Computed values

- unpassivated Pt(111) surface, reaction TaCl5 → TaCl4* + Cl* (dissociative adsorption), A = 1.07 nm² per surface cell: r2SCAN+rVV10 (remark: its electronic state is in doubt) transition-state interatomic distance of the Ta–Cl bond broken in the reaction 3.28 Å, lower bound on the imaginary mode frequency at the first-order saddle point 60 cm-1